Calculated properties

With PBE, we obtain for PdPb2 [I4/mcm] a density of electronic states g(E) within roughly 0.4 eV on either side of the Fermi level of 0.456 states/eV per atom.
With PBE, we obtain for a (100) slab of orthorhombic WHf₃O₈ [Cmmm] (10.2 Å thick) a calculated band gap Eg of 0.00 eV.
With LDA, we obtain for a (11-20) slab of trigonal AlGaP₂ [P3m1] (9.7 Å thick) an electron affinity χ of 4.20 eV.
Calculations on a 2D slab of hexagonal tungsten disulfide [P6₃/mmc] (3L) with PET-OMat-S+D3(BJ) (machine-learned potential) yield an energy of cleavage of 0.55 J m⁻².
Calculations on Vac_Zn[0] (next to 1 Se and 3 Te) in rhombohedral Zn₂SeTe [R3m] (vs. pure elements, 28 atoms/cell) with LDA (remark: doubtful: it includes the strain energy of another functional's geometry) yield an E_f of 2.38 eV.
Calculations on monoclinic ZrHfS₂Te₂ [Pm] with r²SCAN (remark: doubtful: it includes the strain energy of another functional's geometry) yield a ΔHf of -1.40 eV atom⁻¹.
When Au (Fm-3m) is measured, the mean surface energy is 1.4 J/m² (solid-vapor). With rSCAN, we obtain for a (111) slab of cubic gold [Fm-3m] (9.3 Å thick) (remark: doubtful: it includes the strain energy of another functional's geometry) an E_surf of 0.74 J m⁻².
Calculations on rhombohedral manganese selenide [R-3m] with r²SCAN yield a maximum atom-resolved spin moment of 4.371 μ_B.
With PBEsol, we obtain for trigonal Sn₃SiGe₅C₉ [P31m] a ΔHf of 0.51 eV atom⁻¹.
Calculations on monoclinic Sn₄SeS₃ [Pm] with PBE yield an orientationally averaged effective hole mass (harmonic average) of 0.446 mₑ.
Measurements on PtSi (Pnma) find a work function of 4.97 eV. With PBEsol, we obtain for a (001) slab of MnP-type platinum silicide (12.0 Å thick) a workfunction of 4.78 eV.
Calculations on a 2D slab of tetragonal barium tetrafluorostannate (number of layers: 1) with r2SCAN+D3(BJ) yield an electron affinity χ of 1.34 eV.